Calculated properties

- atomic H adsorbed on Ru(10-15) precovered with 1.2 chd per nm², 1.69 nm² cell, chd: 1,3-cyclohexadiene: rev-vdW-DF2 minimum adsorbate–surface H–Ru distance 1.89 Å